Computed values

formula & case & theory & remark & number of orders of magnitude by which the uptake rate on bare Si exceeds that on SiOCH at 400 °C & number of orders of magnitude by which the uptake rate on bare Si exceeds that on SiOCH at 500 °C \\
\hline
bare Si(100), with buckled dimers (p(2×2)) versus methylated amorphous SiO2 (a model of SiOCH), with 2.8 Si-CH3 and 1.4 OH per nm² & initial uptake of SiH4 with no inhibitor, gas-phase precursor at a pressure of 10 Pa & transition-state theory on optB88-vdW//r²SCAN+rVV10 (no better than guessing on published processes) & r2SCAN+rVV10 missed its lab check on sticking probabilities; first steps on ideal surfaces, not a film's selectivity; one patch of a glass that a learned potential made; the slab may have a lower form; this approach missed its lab check on selectivity & 9.5 & 8.1 \\